First-principles data

We ran HSE06 on a neutral O interstitial (O_i) in Zr4O (R-3) (30-atom supercell) and found that its near-Fermi-level density of states (DOS, window half-width ≈ 0.4 eV) is 0.372 states/eV per atom. When a neutral Mg antisite on the Au site (Mg_Au) in BaMgAu2Ga (I-4m2) (25-atom supercell) is calculated with HSE03, the near-Fermi-level density of states (DOS, window half-width ≈ 0.4 eV) is 0.489 states/eV per atom.